Computed values

Compound & Symmetry & Theory & Result \\
\hline
Cs3Bi2F9 & P321 & r²SCAN & electrons per atom (filled shells, F 2p) 5.7; band centre from the valence band top (filled shells, F 2p) -2.89 eV \\
Sn2VF8 & #12 & r²SCAN+U+rVV10 & electrons per atom (filled shells, Sn 5s) 1.8; band centre from the valence band top (filled shells, Sn 5s) -3.21 eV; electrons per atom (filled shells, Sn 5p) 0.8; band centre from the valence band top (filled shells, Sn 5p) -4.14 eV; electrons per atom (filled shells, V 3d) 2.7; band centre from the valence band top (filled shells, V 3d) -4.10 eV \\